O4 Pb1 Pt1 (I4_1md, No. 109), fixed SnPtO4 cell by SevenNet-l3i5 (machine-learned potential) -> min. optical phonon freq. at Γ (imag. as negative) -144.8 1/cm